Compound; Space group; Theory; Lowest optical phonon at the zone centre (negative if imaginary) [cm⁻¹]
monoclinic Y2Co2CAl2; C2/m; PET-OMat-S (machine-learned potential); 116.2